First-principles data

Calculations on the etch step (*O)3SiF + HF(g) + H2O(g) → (*O)2SiF2 + *OH + H2O(g) (HF breaking the Si-O back bond, with H2O as the proton's relay; biaxially strained by +2%) on α-cristobalite SiO2(101) with 4.9 single silanols per nm² (1.70 nm² cell) with r²SCAN+rVV10 yield a lower bound on the imaginary frequency of the transition state of 200 cm⁻¹.